DFT results

When Cu2MgO4 (I4_1/a, no. 88) is calculated with r2SCAN meta-GGA, the magnetization M is 0.00 μB per atom.
When Mn2Fe3W(PO4)6 (R3) is calculated with r2SCAN+U, the magnetization M is 0.11 μB per atom.
We ran r2SCAN+U on Mg2O8V3 (P6_3mc, no. 186) (remark: the magnetic order is undecided) and found that its magnetization M is 0.23 μB per atom.
We ran r2SCAN meta-GGA on CeIrSi (P213) (remark: the magnetic order is undecided) and found that its magnetization M is 0.00 μB per atom.
We ran r2SCAN+rVV10 on N2SiSr (P2_1/c, no. 14) and found that its magnetization M is 0.00 μB per atom.
When C2N2 (Pbca, no. 61) is calculated with r2SCAN meta-GGA, the magnetization M is 0.00 μB per atom.
We ran vdW-DF3-opt2 on As2Cs2Se6Sn (P-3, no. 147) and found that its magnetization M is 0.00 μB per atom.
When Cu2NZr4 (Fd-3m, no. 227) is calculated with r2SCAN meta-GGA (remark: the magnetic order is undecided), the magnetization M is 0.15 μB per atom.
We ran r2SCAN+rVV10 on NaGaO2 (Pna21) and found that its magnetization M is 0.00 μB per atom.
We ran r2SCAN meta-GGA on BeGa2S4 (I-4) and found that its magnetization M is 0.00 μB per atom.
We ran r2SCAN meta-GGA on Hf5Ge3 (I4/mcm) and found that its magnetization M is 0.00 μB per atom.
We ran r2SCAN+rVV10 on Li5ReN4 (Pmmn) and found that its magnetization M is 0.00 μB per atom.